DFT results

- K2NiF4-type Ca2SiO4: r²SCAN+D4 (remark: without LO-TO splitting) top optical phonon 752 cm-1
- TiNbAgAl5 (space group P4/mmm, No. 123): PET-OMat-S (machine-learned potential) (remark: without LO-TO splitting) top optical phonon 326 cm-1
- ZrSi2 (space group Cmcm), -3% biaxial strain in the (001) plane: LDA (remark: without LO-TO splitting) top optical phonon 454 cm-1
- Cs2AuPbF6 (space group Fm-3m, No. 225): HSE06 (remark: without LO-TO splitting) top optical phonon 267 cm-1